Computed values

Within r2SCAN+rVV10, Br4 Cl2 Hf1 Tl2 (C2/m) is found to have a Bader partial charge averaged over Tl sites of 0.76 e, a Bader partial charge averaged over Hf sites of 2.38 e, a Bader partial charge averaged over Br sites of -0.63 e and a Bader partial charge averaged over Cl sites of -0.69 e.

Within r2SCAN, Ga2 La3 Ni3 (Cmcm) is found to have a lanthanum 5d occupation number per atom of 2.3, a barycentre of the filled part of the La 5d band referenced to the Fermi energy of -2.07 eV, a lanthanum 4f occupation number per atom of 0.2, a barycentre of the filled part of the La 4f band referenced to the Fermi energy of -1.45 eV, a nickel 3d occupation number per atom of 8.9 and a barycentre of the filled part of the Ni 3d band referenced to the Fermi energy of -1.84 eV.